{"compound": "monoclinic cobalt nickel phosphide (Co3NiP4)", "space_group": "Pm, monoclinic", "system": "Fe on the Co site (site 1 of 3), 1 out of 12", "method": "r²SCAN", "DOS within ~0.4 eV of EF [states/eV per atom]": 0.495}
{"compound": "orthorhombic magnesium mercury sulfide (Mg3HgS4)", "space_group": "Pmn2_1, orthorhombic", "system": "Ag on the Mg site (site 2 of 2), 1 out of 12", "method": "r²SCAN", "substitution energy E_sub [eV]": 4.18}
{"compound": "orthorhombic indium aluminum antimonide (In4Al3Sb7)", "space_group": "Imm2, orthorhombic", "system": "neutral In vacancy defect (site 1 of 2), 28-site supercell, all Δμ = 0 relative to the elemental phases", "method": "r²SCAN", "remark": "doubtful", "energy of formation [eV]": 3.00}
{"compound": "tetragonal NiAg2Zn5 intermetallic", "space_group": "I4/mmm, tetragonal", "system": "(100) slab, 4.0 Å thick film", "method": "GAM", "DOS within ~0.2 eV of EF [states/eV per atom]": 0.442}
{"compound": "rhombohedral Ta3Nb3Pt2 intermetallic", "space_group": "R32, rhombohedral", "system": "neutral Pt-on-Nb antisite defect, 32-atom host supercell", "method": "r²SCAN", "DOS within ~0.4 eV of EF [states/eV per atom]": 0.864}
{"compound": "Rb2CdO2", "space_group": "Pbcn", "system": "(010) surface, 9.5 Å film", "method": "HSEsol", "E_vac − E_VBM [eV]": 3.69}
{"compound": "orthorhombic indium selenide (InSe)", "space_group": "Pmmn, orthorhombic", "system": "Pb on the In site (6-fold site), 1 out of 12", "method": "MGGAC", "DOS within ~0.4 eV of EF [states/eV per atom]": 0.139}
{"compound": "triclinic palladium fluoride (Pd2F5)", "space_group": "P-1, triclinic", "method": "AM05", "DOS within ~0.4 eV of EF [states/eV per atom]": 0.510}
{"compound": "tetragonal Mn5FeNi4 intermetallic", "space_group": "P4/m, tetragonal", "system": "neutral Mn-on-Ni antisite defect, 30-atom host supercell", "method": "N12", "remark": "doubtful: the cells may differ in a second way, such as a distortion that only some of them made, so their differences needn't come from the stated change", "DOS within ~0.4 eV of EF [states/eV per atom]": 1.076, "spin polarization P close to the Fermi level [%]": -12.12}
{"compound": "CrAl3 intermetallic", "system": "slab cut parallel to the (0001) plane, ~9 Å thick, outermost Al replaced by In", "method": "GGA-PBEsol", "⟨dNN⟩ [Å]": 2.630, "geometric thickness (center to center of the outermost atoms) [Å]": 7.701, "separation between a replacement atom and the closest atom in the rest of the thin film [Å]": 2.798}
{"compound": "Sc2InAlN4", "space_group": "P4mm", "system": "Pb substituting for Sc (site 2 of 2), 1 in 8", "method": "AK13", "remark": "doubtful: the moment doesn't fit the electron count, so bands are partly filled on this k-mesh", "total spin moment ms of the cell [Bohr magnetons]": 0.749, "maximum atom-resolved spin moment [Bohr magnetons]": 0.193}
{"compound": "orthorhombic Ta4CdRh11 intermetallic", "space_group": "Ama2, orthorhombic", "system": "pair in the far arrangement", "method": "r2SCAN+SOC", "DOS within ~0.4 eV of EF [states/eV per atom]": 0.549}